Relaxed structures from a DFT study of Zr on Mg's site in Mg3CdTe4 (P-43m)

They can include metastable forms and reference structures, such as a clean host or a free molecule. Learned potentials proposed many of the starting structures, and made any amorphous part.

A periodic cell (Cd6Mg17Te24Zr, charge +2), relaxed in r2SCAN+rVV10 with forces of up to 0.20 eV/Å left:
48
Lattice="6.4584 -6.4584 6.4584 6.4584 -6.4584 -6.4584 6.4584 12.9167 0" pbc="T T T"
Te 8.065 -4.849 -4.839
Te 11.31 -1.649 -4.814
Te 8.093 1.654 -4.792
Te 11.287 4.799 -4.79
Mg 9.759 0.043 -3.295
Mg 9.623 6.412 -3.291
Mg 9.734 -6.51 -3.171
Zr 6.46 -3.229 -3.226
Mg 12.924 3.176 -3.231
Te 4.847 -4.844 -1.617
Te 11.295 -4.825 -1.646
Te 8.079 -1.619 -1.621
Te 14.574 -1.643 -1.628
Te 11.289 1.613 -1.625
Te 4.816 1.654 -1.641
Te 8.095 4.835 -1.626
Te 14.562 4.796 -1.643
Cd 13.045 -6.367 -0.08
Mg 9.757 -3.276 0.044
Mg 16.151 -3.234 0.004
Cd 12.942 -0.014 -0.017
Mg 9.689 3.222 -0.032
Mg 16.105 3.151 -0.029
Mg 3.275 3.301 -0.028
Cd 6.449 6.463 -0.017
Mg 9.622 9.729 0.041
Cd 6.379 0.095 0.079
Cd 12.998 6.346 0.079
Te 11.31 -8.072 1.615
Te 8.098 -4.825 1.621
Te 4.817 -1.642 1.629
Te 11.286 -1.619 1.619
Te 8.124 1.625 1.622
Te 14.529 1.647 1.648
Te 11.249 4.824 1.623
Te 8.096 8.072 1.617
Mg 6.461 -3.233 3.221
Mg 12.913 -3.185 3.23
Mg 9.707 -0.001 3.224
Mg 6.507 3.227 3.226
Mg 12.866 3.224 3.225
Mg 9.672 6.454 3.227
Mg 9.641 -6.411 3.285
Te 4.827 -4.82 4.805
Te 8.098 -1.647 4.803
Te 11.268 1.629 4.833
Te 14.541 4.817 4.808
Cd 12.798 6.357 6.38

A periodic cell (Cd6Mg17Te24Zr, atomic moments summing to 1.2 μB), relaxed in r2SCAN+rVV10 with forces of up to 0.17 eV/Å left:
48
Lattice="6.4584 -6.4584 6.4584 6.4584 -6.4584 -6.4584 6.4584 12.9167 0" pbc="T T T"
Te 8.167 -4.892 -4.9
Te 11.288 -1.627 -4.832
Te 8.094 1.635 -4.83
Te 11.284 4.816 -4.833
Mg 9.711 -6.485 -3.219
Zr 6.464 -3.231 -3.234
Mg 12.917 -3.21 -3.23
Mg 9.716 0.028 -3.245
Mg 6.466 3.222 -3.231
Mg 12.91 3.226 -3.233
Mg 9.666 6.424 -3.244
Te 11.273 -4.802 -1.651
Te 8.103 11.252 -1.652
Te 8.166 -1.569 -1.571
Te 14.559 -1.636 -1.631
Te 4.838 1.625 -1.645
Te 11.291 1.64 -1.626
Te 8.093 4.806 -1.631
Te 14.538 4.822 -1.645
Te 11.218 8.024 -1.574
Cd 12.921 -6.429 -0.039
Mg 9.713 -3.237 0.036
Mg 16.149 -3.235 -0.002
Cd 6.464 0.025 0.028
Cd 12.921 -0.007 -0.005
Mg 3.26 3.242 -0.034
Mg 9.689 3.223 0.003
Mg 16.123 3.213 -0.031
Cd 12.912 6.42 0.026
Cd 6.468 6.455 -0.01
Mg 9.666 9.687 0.032
Te 11.219 -8.029 1.56
Te 8.079 -4.823 1.63
Te 4.834 -1.641 1.633
Te 11.297 -1.629 1.648
Te 14.553 1.623 1.627
Te 8.083 8.079 1.647
Te 8.099 1.65 1.653
Te 11.275 4.801 1.653
Mg 9.663 -6.438 3.235
Mg 6.46 -3.23 3.23
Mg 9.69 0 3.228
Mg 12.917 3.204 3.226
Mg 9.691 6.455 3.233
Te 4.83 -4.829 4.819
Te 8.096 -1.631 4.815
Te 11.283 1.626 4.827
Cd 12.921 6.421 6.422

A periodic cell (Cd6Mg17Te24Zr, charge -2, atomic moments summing to 1.2 μB), relaxed in r2SCAN+rVV10 with forces of up to 0.17 eV/Å left:
48
Lattice="6.4584 -6.4584 6.4584 6.4584 -6.4584 -6.4584 6.4584 12.9167 0" pbc="T T T"
Cd 6.485 -6.398 -6.423
Te 8.244 -4.89 -4.859
Te 11.26 4.894 -4.842
Zr 6.588 -2.939 -3.421
Mg 9.419 -0.144 -3.431
Mg 12.821 3.22 -3.26
Mg 9.668 6.538 -3.263
Mg 12.821 -3.276 -3.16
Mg 6.476 3.256 -3.229
Mg 9.778 -6.401 -3.11
Te 11.166 1.562 -1.766
Te 4.835 -4.717 -1.727
Te 14.54 -1.577 -1.717
Te 14.466 4.827 -1.71
Te 8.11 4.89 -1.651
Te 11.271 -11.245 -1.634
Te 4.844 1.647 -1.631
Te 11.467 -4.976 -1.501
Te 8.223 -1.593 -1.393
Cd 6.429 -6.401 -0.081
Cd 12.825 -0.005 -0.101
Mg 9.698 3.223 -0.08
Mg 9.832 -3.376 -0.001
Mg 3.234 -3.176 -0.049
Mg 16.136 -3.132 -0.048
Mg 16.023 3.232 -0.047
Mg 3.205 3.326 -0.026
Cd 6.477 6.508 -0.012
Cd 6.469 0.038 0.072
Cd 13.939 -7.506 1.011
Te 10.98 -7.961 1.49
Te 8.037 -4.81 1.615
Te 14.535 -4.625 1.552
Te 4.774 -1.607 1.64
Te 11.3 -1.627 1.627
Te 14.447 1.615 1.578
Te 8.103 1.739 1.639
Te 4.904 4.847 1.609
Te 11.26 4.863 1.568
Te 8.099 8.163 1.608
Mg 6.44 -3.187 3.196
Mg 9.698 0.042 3.157
Mg 12.892 3.272 3.18
Mg 9.693 6.513 3.189
Mg 9.623 -6.402 3.252
Te 8.123 -1.605 4.668
Te 11.279 1.68 4.803
Te 14.49 4.846 4.818

A periodic cell (Cd6Mg17Te24Zr, charge -4, atomic moments summing to 1.2 μB), relaxed in r2SCAN+rVV10 with forces of up to 0.18 eV/Å left:
48
Lattice="6.4584 -6.4584 6.4584 6.4584 -6.4584 -6.4584 6.4584 12.9167 0" pbc="T T T"
Te 11.292 4.839 -4.939
Te 8.229 -4.982 -4.784
Te 11.36 -1.613 -4.786
Zr 6.594 -2.904 -3.494
Mg 9.494 -0.091 -3.354
Mg 12.885 -3.283 -3.175
Mg 12.852 3.318 -3.162
Mg 9.848 -6.443 -3.051
Mg 9.849 6.353 -3.042
Te 4.851 -4.499 -1.789
Te 14.523 -1.56 -1.673
Te 11.226 1.547 -1.714
Te 7.926 4.835 -1.658
Te 11.333 -11.18 -1.584
Te 8.199 -8.145 -1.642
Te 1.661 -1.636 -1.619
Te 11.466 -4.888 -1.491
Te 4.703 1.684 -1.534
Te 8.199 -1.583 -1.432
Cd 11.823 5.478 -1.116
Mg 9.875 3.477 -0.153
Mg 16.123 -3.163 -0.074
Mg 9.679 -3.438 0.047
Mg 3.3 -3.166 0.017
Cd 12.866 0.019 -0.006
Cd 6.493 0.097 0.05
Mg 16.084 3.206 0.094
Mg 3.039 3.406 0.129
Cd 6.491 6.502 0.067
Cd 13.973 -7.427 0.995
Te 11.028 -7.833 1.486
Te 7.891 -4.977 1.474
Te 14.539 -4.595 1.645
Te 11.225 -1.642 1.587
Te 8.178 1.835 1.55
Te 4.865 -1.584 1.667
Te 14.557 1.51 1.712
Te 8.126 8.162 1.661
Te 11.34 4.842 1.835
Mg 6.563 -3.262 3.114
Mg 9.672 0.077 3.103
Mg 9.541 -6.303 3.207
Mg 12.758 -3.24 3.254
Mg 12.956 3.189 3.287
Mg 9.75 6.528 3.284
Te 8.114 -1.565 4.626
Te 11.266 1.602 4.844
Cd 6.514 -6.431 6.427

A periodic cell (Cd6Mg17Te24Zr, charge -3, atomic moments summing to 0.6 μB), relaxed in r2SCAN+rVV10 with forces of up to 0.18 eV/Å left:
48
Lattice="6.4584 -6.4584 6.4584 6.4584 -6.4584 -6.4584 6.4584 12.9167 0" pbc="T T T"
Te 11.294 4.845 -4.926
Te 8.211 -4.985 -4.813
Te 11.326 -1.618 -4.779
Zr 6.641 -2.911 -3.475
Mg 9.534 -0.03 -3.317
Mg 12.874 -3.288 -3.171
Mg 12.882 3.322 -3.171
Mg 9.845 -6.45 -3.044
Mg 9.846 6.365 -3.038
Te 4.858 -4.45 -1.827
Te 14.519 -1.571 -1.674
Te 11.252 1.584 -1.687
Te 11.319 -11.175 -1.612
Te 8.203 -8.136 -1.625
Te 1.66 -1.626 -1.615
Te 4.714 1.685 -1.578
Te 7.937 4.837 -1.644
Te 11.454 -4.898 -1.486
Te 8.196 -1.57 -1.419
Cd 11.829 5.506 -1.112
Mg 16.133 -3.166 -0.08
Mg 9.849 3.462 -0.121
Mg 3.289 -3.168 0.022
Cd 12.884 0.019 0
Mg 9.694 -3.454 0.071
Cd 6.431 0.131 0.062
Mg 16.079 3.187 0.084
Mg 3.075 3.385 0.073
Cd 6.469 6.495 0.067
Cd 13.971 -7.42 1
Te 7.884 -4.985 1.463
Te 11.058 -7.905 1.55
Te 14.547 -4.619 1.632
Te 11.229 -1.638 1.585
Te 8.159 1.801 1.551
Te 4.867 -1.584 1.663
Te 14.57 1.513 1.723
Te 8.122 8.152 1.651
Te 11.34 4.843 1.816
Mg 6.577 -3.262 3.116
Mg 9.679 0.07 3.122
Mg 9.523 -6.305 3.199
Mg 12.791 -3.222 3.237
Mg 12.953 3.195 3.277
Mg 9.734 6.511 3.269
Te 8.1 -1.557 4.655
Te 11.272 1.608 4.837
Cd 12.903 6.464 6.376

A periodic cell (Cd6Mg17Te24Zr, charge -3, atomic moments summing to 1.6 μB), relaxed in r2SCAN+rVV10 with forces of up to 0.15 eV/Å left:
48
Lattice="6.4584 -6.4584 6.4584 6.4584 -6.4584 -6.4584 6.4584 12.9167 0" pbc="T T T"
Cd 6.531 -6.393 -6.429
Te 8.239 -4.901 -4.804
Te 11.273 4.898 -4.846
Zr 6.552 -2.895 -3.49
Mg 9.374 -0.19 -3.436
Mg 12.835 3.224 -3.255
Mg 12.825 -3.274 -3.154
Mg 6.467 3.265 -3.207
Mg 9.702 6.56 -3.248
Mg 9.777 -6.416 -3.093
Te 4.864 -4.64 -1.808
Te 11.159 1.557 -1.776
Te 14.536 -1.575 -1.701
Te 14.465 4.822 -1.701
Te 11.277 -11.245 -1.624
Te 4.818 1.672 -1.611
Te 8.134 4.891 -1.646
Te 11.469 -4.961 -1.499
Te 8.198 -1.643 -1.405
Mg 3.266 -3.197 -0.073
Cd 12.828 0.015 -0.095
Mg 9.706 3.212 -0.063
Cd 12.785 6.525 -0.1
Mg 9.811 -3.376 0.006
Mg 16.142 -3.126 -0.038
Cd 6.479 0.028 0.045
Mg 3.148 3.332 0.021
Mg 16.034 3.251 -0.037
Cd 6.495 6.49 0.016
Cd 13.936 -7.479 0.952
Te 10.983 -7.874 1.418
Te 8.036 -4.83 1.606
Te 14.543 -4.603 1.577
Te 4.773 -1.613 1.632
Te 11.309 -1.62 1.627
Te 14.46 1.618 1.586
Te 8.1 1.739 1.647
Te 4.903 4.838 1.622
Te 11.241 4.801 1.63
Te 8.122 8.161 1.618
Mg 9.708 0.051 3.148
Mg 6.441 -3.207 3.163
Mg 12.887 3.238 3.206
Mg 9.705 6.501 3.208
Mg 9.63 -6.404 3.25
Te 8.133 -1.617 4.623
Te 11.281 1.654 4.834
Te 14.505 4.818 4.804

A periodic cell (Cd6Mg17Te24Zr, charge -1, atomic moments summing to 0.7 μB), relaxed in r2SCAN+rVV10 with forces of up to 0.19 eV/Å left:
48
Lattice="6.4584 -6.4584 6.4584 6.4584 -6.4584 -6.4584 6.4584 12.9167 0" pbc="T T T"
Te 8.212 -4.893 -4.87
Te 11.252 4.889 -4.829
Zr 6.613 -2.896 -3.464
Mg 9.483 -0.066 -3.379
Mg 12.841 3.219 -3.266
Mg 12.817 -3.285 -3.163
Mg 9.674 6.543 -3.243
Mg 9.78 -6.408 -3.112
Te 11.264 -11.248 -1.654
Te 4.872 -4.699 -1.733
Te 14.539 -1.588 -1.718
Te 11.199 1.58 -1.735
Te 4.853 1.654 -1.657
Te 14.485 4.829 -1.706
Te 8.105 4.889 -1.648
Te 11.462 -4.993 -1.501
Te 8.197 -1.613 -1.409
Cd 6.442 -6.411 -0.079
Mg 16.145 -3.14 -0.059
Cd 12.852 -0.013 -0.087
Mg 9.691 3.23 -0.077
Mg 16.006 3.191 -0.064
Mg 3.216 3.309 -0.054
Mg 9.845 -3.393 0.005
Mg 3.236 -3.187 -0.05
Cd 19.336 0.035 0.007
Cd 6.46 6.498 -0.009
Cd 6.426 0.069 0.076
Cd 13.948 -7.445 0.999
Te 10.978 -8.038 1.56
Te 8.042 -4.809 1.613
Te 14.546 -4.643 1.554
Te 4.78 -1.608 1.629
Te 11.287 -1.623 1.616
Te 14.454 1.616 1.598
Te 8.097 1.72 1.624
Te 4.865 4.841 1.615
Te 11.259 4.87 1.558
Te 8.096 8.156 1.599
Mg 6.448 -3.181 3.201
Mg 12.94 -3.182 3.212
Mg 9.702 0.047 3.168
Mg 12.883 3.283 3.179
Mg 9.678 6.499 3.176
Mg 9.601 -6.381 3.274
Te 8.119 -1.596 4.691
Te 11.285 1.682 4.799
Te 14.488 4.856 4.831

A periodic cell (Cd6Mg17Te24Zr, charge -1, atomic moments summing to 1.6 μB), relaxed in r2SCAN+rVV10 with forces of up to 0.18 eV/Å left:
48
Lattice="6.4584 -6.4584 6.4584 6.4584 -6.4584 -6.4584 6.4584 12.9167 0" pbc="T T T"
Cd 6.474 -6.438 -6.43
Te 8.209 -4.841 -4.897
Te 11.227 4.858 -4.859
Te 11.278 -1.619 -4.846
Te 8.135 1.725 -4.833
Zr 6.485 -2.988 -3.437
Mg 9.702 0.064 -3.256
Mg 12.878 3.271 -3.287
Mg 12.792 -3.278 -3.168
Mg 9.679 6.513 -3.245
Mg 9.788 -6.349 -3.149
Te 8.037 -8.029 -1.732
Te 4.836 -4.746 -1.699
Te 14.517 -1.612 -1.697
Te 4.906 1.581 -1.663
Te 8.092 4.86 -1.659
Te 8.236 -1.577 -1.574
Te 11.309 1.673 -1.636
Te 11.476 -4.983 -1.48
Mg 9.804 -3.332 -0.07
Mg 16.128 -3.193 -0.075
Mg 3.297 3.221 -0.097
Mg 16.005 3.208 -0.127
Cd 6.445 -6.407 -0.044
Mg 3.235 -3.188 -0.034
Cd 6.537 -0.033 0.047
Cd 12.888 -0.029 -0.013
Mg 9.675 3.252 -0.026
Cd 6.46 6.47 -0.002
Cd 13.61 -7.295 0.842
Te 10.908 -7.981 1.501
Te 8.036 -4.742 1.599
Te 4.789 -1.594 1.629
Te 11.256 -1.634 1.628
Te 14.498 1.631 1.602
Te 8.079 1.711 1.648
Te 11.266 4.87 1.596
Te 8.091 8.136 1.604
Mg 6.412 -3.182 3.216
Mg 12.913 -3.211 3.207
Mg 9.678 0.045 3.194
Mg 12.899 3.266 3.185
Mg 9.671 6.49 3.206
Mg 9.576 -6.346 3.252
Te 8.138 -1.648 4.75
Te 4.816 -4.817 4.817
Te 11.294 1.655 4.799
Te 14.509 4.841 4.814

A periodic cell (Cd6Mg17Te24Zr, charge +1, atomic moments summing to 0.7 μB), relaxed in r2SCAN+rVV10 with forces of up to 0.17 eV/Å left:
48
Lattice="6.4584 -6.4584 6.4584 6.4584 -6.4584 -6.4584 6.4584 12.9167 0" pbc="T T T"
Te 8.083 -4.884 -4.889
Te 11.293 -1.64 -4.822
Te 8.093 1.643 -4.807
Te 11.286 4.809 -4.805
Mg 9.726 0.023 -3.263
Mg 9.654 6.43 -3.26
Mg 9.712 -6.487 -3.199
Zr 6.459 -3.229 -3.229
Mg 12.919 3.201 -3.228
Te 11.283 -4.807 -1.66
Te 8.093 -1.584 -1.575
Te 14.572 -1.64 -1.628
Te 4.819 1.645 -1.639
Te 11.287 1.62 -1.628
Te 8.097 4.825 -1.627
Te 14.558 4.808 -1.64
Te 11.289 8.035 -1.575
Cd 12.983 -6.393 -0.067
Mg 9.735 -3.254 0.029
Mg 16.151 -3.235 0.01
Cd 12.936 -0.012 -0.014
Mg 9.691 3.223 -0.015
Mg 16.123 3.183 -0.023
Mg 3.255 3.269 -0.022
Cd 6.455 6.458 -0.012
Mg 9.646 9.707 0.027
Cd 6.415 0.068 0.062
Cd 12.964 6.377 0.062
Te 11.289 -8.037 1.568
Te 8.102 -4.825 1.627
Te 4.815 -1.639 1.634
Te 11.293 -1.624 1.629
Te 8.111 1.646 1.641
Te 14.546 1.633 1.637
Te 11.264 4.806 1.642
Te 8.089 8.077 1.628
Mg 6.462 -3.232 3.221
Mg 12.917 -3.209 3.231
Mg 9.7 0.002 3.221
Mg 6.487 3.244 3.227
Mg 12.889 3.206 3.225
Mg 9.681 6.454 3.225
Mg 9.662 -6.433 3.258
Te 4.826 -4.825 4.807
Te 8.101 -1.637 4.803
Te 11.272 1.626 4.833
Te 14.553 4.799 4.795
Cd 12.856 6.382 6.391

A periodic cell (Cd6Mg17Te24Zr, charge -2, atomic moments summing to 1.2 μB), relaxed in r2SCAN+rVV10 with forces of up to 0.16 eV/Å left:
48
Lattice="6.4584 -6.4584 6.4584 6.4584 -6.4584 -6.4584 6.4584 12.9167 0" pbc="T T T"
Te 8.17 -4.901 -4.929
Te 11.25 -1.644 -4.803
Te 8.07 1.663 -4.827
Te 11.258 4.853 -4.824
Mg 12.897 -3.23 -3.178
Mg 9.698 0.074 -3.237
Mg 12.871 3.258 -3.186
Mg 9.565 6.422 -3.231
Mg 9.595 -6.469 -3.122
Zr 6.532 -3.443 -2.978
Te 11.322 -4.855 -1.592
Te 14.526 -1.611 -1.613
Te 8.168 -1.468 -1.562
Te 4.837 1.605 -1.607
Te 17.669 1.621 -1.625
Te 11.222 1.685 -1.595
Te 14.544 4.69 -1.573
Te 8.029 4.752 -1.609
Te 8.038 11.197 -1.616
Te 10.983 7.917 -1.471
Cd 7.497 -5.395 -1.053
Mg 9.486 -3.381 -0.048
Mg 16.135 -3.212 0
Cd 12.821 -0.015 0.006
Mg 3.224 3.227 -0.046
Cd 6.459 6.445 0.015
Cd 12.881 -6.508 0.074
Cd 6.465 0.028 0.086
Mg 16.124 3.185 0.068
Mg 9.734 3.331 0.125
Mg 9.604 9.668 0.088
Te 11.398 4.964 1.535
Te 11.187 -1.701 1.596
Te 14.447 1.603 1.644
Te 11.288 -8.17 1.724
Te 4.797 -1.629 1.674
Te 8.108 1.679 1.695
Te 8.014 8.058 1.719
Te 8.079 -4.899 1.826
Mg 12.845 -3.234 3.22
Mg 9.676 -0.029 3.233
Mg 12.788 3.279 3.17
Mg 9.73 6.372 3.174
Mg 9.681 -6.528 3.313
Mg 6.421 -3.261 3.25
Te 8.056 -1.627 4.838
Te 11.259 1.614 4.84
Cd 6.458 -6.446 6.385

A periodic cell (Cd12Mg35Te48Zr, charge +2), relaxed in r2SCAN+rVV10:
96
Lattice="6.4584 12.9167 6.4584 6.4584 6.4584 -12.9167 -6.4584 12.9167 -6.4584" pbc="T T T"
Te 1.584 20.985 -17.756
Te 1.641 17.708 -14.564
Te 4.812 27.461 -14.53
Mg 3.25 16.14 -12.896
Cd 6.467 19.383 -12.906
Mg 3.28 22.551 -12.865
Cd 0.126 19.249 -12.784
Te 4.882 11.299 -11.296
Te 1.643 14.539 -11.283
Te 8.106 14.587 -11.252
Te -1.647 17.713 -11.267
Te 4.817 17.759 -11.282
Te 8.083 21.026 -11.282
Te 4.818 24.205 -11.282
Te 1.639 21.027 -11.245
Zr 6.462 9.683 -9.676
Mg 0.01 16.127 -9.663
Mg 6.459 16.2 -9.68
Mg 3.243 19.373 -9.652
Mg 9.661 19.375 -9.711
Mg 6.455 22.605 -9.68
Mg 3.229 25.813 -9.662
Mg 6.457 29.012 -9.682
Mg 3.187 12.958 -9.63
Mg 0.001 22.606 -9.635
Te 4.872 8.072 -8.062
Te 1.631 11.273 -8.098
Te 8.039 11.302 -8.068
Te -1.645 14.527 -8.086
Te 4.814 14.589 -8.106
Te 1.622 17.744 -8.087
Te 8.095 17.762 -8.077
Te 4.823 21.026 -8.082
Te 1.633 24.199 -8.071
Te 8.093 24.212 -8.082
Te 4.817 27.457 -8.084
Cd 12.777 19.253 -6.582
Mg 9.666 16.146 -6.465
Mg -3.173 16.188 -6.496
Cd 0.008 19.39 -6.453
Cd 6.44 19.383 -6.456
Mg 9.63 22.559 -6.497
Mg 3.22 29.039 -6.457
Mg 3.183 9.742 -6.405
Cd 0.018 12.928 -6.446
Mg 3.22 16.18 -6.438
Mg 3.219 22.596 -6.444
Cd 6.44 25.824 -6.445
Cd 6.332 13.051 -6.33
Te 1.64 8.084 -4.825
Te -1.636 11.285 -4.84
Te 4.821 11.27 -4.79
Te 1.65 14.552 -4.824
Te 8.112 14.56 -4.795
Te -1.627 17.731 -4.814
Te 4.833 17.75 -4.813
Te 11.271 17.714 -4.794
Te 1.629 21.007 -4.808
Te 8.085 21.02 -4.809
Te 4.815 24.192 -4.817
Mg 9.629 19.335 -3.269
Mg -3.175 19.414 -3.274
Mg 3.246 6.468 -3.226
Mg 0.014 9.706 -3.238
Mg -3.174 12.868 -3.178
Mg 3.22 12.931 -3.202
Mg 0.027 16.145 -3.227
Mg 6.453 16.164 -3.21
Mg 3.223 19.372 -3.226
Mg -0.019 22.59 -3.238
Mg 6.431 22.603 -3.224
Mg 3.221 25.822 -3.24
Te 1.643 4.799 -1.656
Te -1.643 8.1 -1.652
Te 4.811 8.092 -1.618
Te 1.627 11.288 -1.628
Te -1.632 14.561 -1.644
Te 4.828 14.559 -1.635
Te 1.637 17.738 -1.634
Te 8.102 17.75 -1.612
Te 4.814 21.01 -1.637
Te 1.64 24.178 -1.637
Cd 0.141 6.59 -0.116
Mg 3.244 9.72 0
Cd 6.447 12.921 0
Mg 3.225 16.142 -0.005
Cd 0.015 19.365 0.001
Cd 6.437 19.383 0
Mg 3.228 22.584 0.006
Te 4.824 11.293 1.647
Te 8.093 14.541 1.638
Te 4.819 17.738 1.624
Te 1.642 20.999 1.641
Mg 6.453 16.143 3.188
Mg 3.231 19.357 3.219
Te 4.805 14.575 4.798

A periodic cell (Cd12Mg35Te48Zr, atomic moments summing to 1.2 μB), relaxed in r2SCAN+rVV10:
96
Lattice="6.4584 12.9167 6.4584 6.4584 6.4584 -12.9167 -6.4584 12.9167 -6.4584" pbc="T T T"
Mg 0.003 16.149 -16.146
Te 1.635 17.744 -14.552
Cd -0.002 12.923 -12.922
Mg 3.23 16.15 -12.919
Cd 0 19.354 -12.893
Mg 3.254 22.599 -12.893
Te 4.777 11.33 -11.337
Te 1.628 14.563 -11.29
Te -1.645 17.729 -11.268
Te 4.826 17.738 -11.283
Te 1.639 21.009 -11.28
Te 4.836 24.207 -11.274
Zr 6.462 9.685 -9.689
Mg 3.21 12.938 -9.687
Mg 0.004 16.148 -9.689
Mg 6.46 16.143 -9.689
Mg 3.231 19.371 -9.688
Mg 0.003 22.606 -9.691
Mg 6.457 22.599 -9.689
Mg 3.232 25.836 -9.685
Te 1.638 11.279 -8.1
Te -1.62 14.543 -8.11
Te 4.82 14.555 -8.095
Te 1.636 17.74 -8.094
Te 8.091 17.737 -8.092
Te 4.821 21.007 -8.097
Te 1.636 24.2 -8.097
Te 8.081 24.204 -8.106
Te 4.821 27.476 -8.095
Te 4.768 8.043 -8.048
Te 8.148 11.334 -8.044
Cd -0.005 6.46 -6.454
Cd 0.008 12.918 -6.463
Mg 3.228 16.147 -6.459
Mg 9.69 16.148 -6.457
Mg -3.2 16.151 -6.486
Cd 0.004 19.38 -6.464
Cd 6.456 19.373 -6.46
Mg 3.231 22.605 -6.463
Mg 9.664 22.597 -6.485
Mg 3.206 9.691 -6.435
Cd 6.457 12.945 -6.434
Te -4.765 14.501 -4.877
Te 1.628 8.085 -4.809
Te -1.617 11.27 -4.838
Te 4.824 11.282 -4.825
Te 1.637 14.552 -4.823
Te 8.101 14.569 -4.806
Te -1.629 17.743 -4.828
Te 4.82 17.741 -4.825
Te 11.284 17.74 -4.824
Te 1.642 21.008 -4.829
Te 8.093 21.007 -4.826
Te 4.829 24.197 -4.832
Mg 3.23 6.456 -3.224
Mg 0.005 9.691 -3.229
Mg -3.202 12.889 -3.229
Mg 3.227 12.912 -3.231
Mg 0.001 16.146 -3.231
Mg 6.445 16.145 -3.225
Mg 9.66 19.345 -3.234
Mg -3.201 19.398 -3.236
Mg 3.229 19.373 -3.229
Mg 0.007 22.603 -3.243
Mg 6.459 22.603 -3.234
Mg 3.235 25.829 -3.238
Te -1.646 8.109 -1.653
Te 1.648 24.183 -1.654
Te 1.634 4.821 -1.638
Te 4.825 8.097 -1.64
Te 1.637 11.282 -1.633
Te 4.815 14.546 -1.635
Te -1.635 14.552 -1.639
Te 1.634 17.74 -1.636
Te 8.075 17.728 -1.625
Te -1.621 21.026 -1.634
Te 4.826 21.009 -1.64
Cd 0.006 6.488 -0.029
Mg 3.232 9.688 -0.002
Cd 0.002 12.918 0
Cd 6.46 12.919 -0.003
Mg 3.227 16.144 0
Mg 9.684 16.144 0.002
Cd 0.007 19.382 0.001
Mg 3.233 22.6 -0.005
Cd 0.001 25.81 -0.029
Te 1.641 8.096 1.635
Te 4.827 11.281 1.629
Te 8.094 14.549 1.636
Te 1.637 14.55 1.637
Te 4.82 17.736 1.635
Te 1.641 21.016 1.637
Mg 3.228 12.908 3.225
Mg 6.457 16.143 3.228
Mg 3.228 19.373 3.225
Te 4.819 14.548 4.815

A periodic cell (Cd12Mg35Te48Zr, charge -1, atomic moments summing to 0.6 μB), relaxed in r2SCAN+rVV10:
96
Lattice="6.4584 12.9167 6.4584 6.4584 6.4584 -12.9167 -6.4584 12.9167 -6.4584" pbc="T T T"
Mg 0.067 16.065 -16.083
Mg 3.382 12.922 -15.987
Mg 3.307 19.22 -16.034
Te 1.704 17.615 -14.459
Te 4.87 20.94 -14.489
Te 5.038 14.302 -14.323
Cd 0.07 12.852 -12.857
Mg 3.387 15.957 -12.932
Mg -3.18 16.096 -12.858
Cd 0.063 19.317 -12.922
Cd 6.509 19.288 -12.855
Cd 6.515 25.801 -12.853
Cd 6.479 32.187 -12.875
Mg 3.3 22.503 -12.8
Te -1.577 17.715 -11.268
Te 4.534 11.247 -11.246
Te 1.65 14.537 -11.229
Te 4.85 17.665 -11.24
Te 1.669 20.923 -11.217
Te 8.146 20.932 -11.223
Te 4.885 24.143 -11.221
Te 8.165 27.377 -11.187
Zr 6.611 9.91 -9.913
Mg 9.648 12.849 -9.689
Mg 6.516 16.097 -9.654
Mg 3.316 6.408 -9.607
Mg 0.036 9.615 -9.614
Mg -3.162 12.855 -9.617
Mg 3.133 12.898 -9.557
Mg -0.005 16.093 -9.637
Mg 3.262 19.277 -9.639
Mg 9.747 19.301 -9.626
Mg 0.054 22.541 -9.636
Mg 6.504 22.532 -9.64
Mg 3.285 25.771 -9.632
Te 4.979 8.1 -8.135
Te 4.863 14.492 -8.054
Te 4.855 20.934 -8.052
Te 8.122 24.141 -8.074
Te 1.63 11.201 -7.974
Te -1.588 14.484 -8.004
Te 1.661 17.663 -8.038
Te 8.135 17.684 -8.024
Te 11.332 20.951 -8.029
Te 1.69 24.135 -8.046
Te 4.866 27.404 -8.031
Te 8.186 11.259 -7.907
Mg 3.322 9.594 -6.452
Cd 0.05 6.403 -6.364
Mg -3.188 9.612 -6.369
Mg -3.239 16.125 -6.407
Mg 3.25 16.062 -6.414
Mg 9.75 16.072 -6.427
Cd 0.048 19.319 -6.395
Cd 6.463 19.283 -6.399
Mg 3.282 22.542 -6.405
Mg 9.608 22.462 -6.439
Cd 0 12.836 -6.343
Cd 6.462 12.905 -6.346
Te 1.702 8.064 -4.789
Te 4.861 11.208 -4.767
Te -4.705 14.368 -4.782
Te 1.674 14.483 -4.754
Te 8.15 14.515 -4.753
Te -1.569 17.683 -4.767
Te 4.832 17.652 -4.765
Te 11.329 17.653 -4.756
Te 1.692 20.952 -4.761
Te 4.88 24.131 -4.768
Te -1.567 11.152 -4.717
Te 8.088 20.883 -4.738
Mg 0.063 3.185 -3.173
Mg 3.299 6.43 -3.212
Mg 3.265 12.844 -3.17
Mg 0.044 16.09 -3.168
Mg 6.507 16.108 -3.163
Mg 3.263 19.303 -3.158
Mg 0.042 22.533 -3.162
Mg -0.002 9.499 -3.068
Te 1.743 4.771 -1.699
Te 4.884 8.05 -1.579
Te 1.672 11.219 -1.596
Te 4.872 14.491 -1.587
Te 1.676 17.669 -1.56
Te 8.143 17.698 -1.57
Te -1.594 20.92 -1.598
Te 4.854 20.935 -1.563
Te 1.695 24.122 -1.574
Mg 3.312 9.684 0.047
Cd 6.54 12.884 0.048
Mg 3.284 16.082 0.068
Cd 1.065 5.393 1.064
Te 1.729 8.17 1.675
Te 4.919 11.255 1.691
Te 8.164 14.489 1.697
Te 4.859 17.679 1.701
